Calculated properties

A freestanding sheet of CrNbS4 (on the lattice of CrNbSe4) was studied in DFT (PBEsol), where its density of states N(E) averaged over approximately EF ± 0.2 eV equals 0.396 states/eV per atom, its spin polarization near EF equals 49.27 % and its highest spin moment of any atom equals 2.539 μ_B.
Within TPSS, Ca2Pd2Ge [Fdd2] (+1% biaxial strain in the (100) plane) is found to have a density of states N(E) averaged over approximately EF ± 0.2 eV of 0.336 states/eV per atom.
Within GFN1-xTB (tight binding), NbSSe [R3m] (+1.6% biaxial strain in the (0001) plane) is found to have a density of states N(E) averaged over approximately EF ± 0.2 eV of 1.492 states/eV per atom, a mean carrier speed at the Fermi energy of 1.096 10⁵ m/s, an E(ε) − E(0) of 3.398 meV atom⁻¹ and an average in-plane stress (σxx + σyy)/2 (tensile > 0) of 1.778 GPa.
Within r2SCAN meta-GGA, VSn2S6 [P-3m1] is found to have a density of states N(E) averaged over approximately EF ± 0.2 eV of 0.278 states/eV per atom, a spin polarization near EF of 91.74 % and a highest spin moment of any atom of 1.381 μ_B.
Pb3Ge5 [C222] was studied in DFT (PBEsol), where its density of states N(E) averaged over approximately EF ± 0.2 eV equals 0.457 states/eV per atom.
Within DFT (PBE), WAl [Cmmm] is found to have a density of states N(E) averaged over approximately EF ± 0.2 eV of 0.484 states/eV per atom and a mean carrier speed at the Fermi energy of 6.879 10⁵ m/s.
Within DFT-LDA, rock-salt VC [Fm-3m] (+2% biaxial strain in the (001) plane) is found to have a density of states N(E) averaged over approximately EF ± 0.2 eV of 0.559 states/eV per atom, a mean carrier speed at the Fermi energy of 4.699 10⁵ m/s, an E(ε) − E(0) of 15.28 meV atom⁻¹ and an average in-plane stress (σxx + σyy)/2 (tensile > 0) of 14.63 GPa.
KLaSi4 [Pmmm] was studied in DFT (PBE), where its density of states N(E) averaged over approximately EF ± 0.2 eV equals 0.317 states/eV per atom.
NiAuSn8 [C222] (+2% biaxial strain in the (001) plane) was studied in DFT (PBEsol), where its density of states N(E) averaged over approximately EF ± 0.2 eV equals 0.437 states/eV per atom and its average in-plane stress (σxx + σyy)/2 (tensile > 0) equals 2.190 GPa.
Within DFT (PBEsol), Zn2SnS2Se [Imm2] is found to have a density of states N(E) averaged over approximately EF ± 0.2 eV of 0.208 states/eV per atom.
Within TPSS, TaNb2WRu2 [P4mm] is found to have a density of states N(E) averaged over approximately EF ± 0.2 eV of 0.827 states/eV per atom.
Al3NPSb [Cm] was studied in DFT (PBEsol), where its density of states N(E) averaged over approximately EF ± 0.2 eV equals 0.178 states/eV per atom.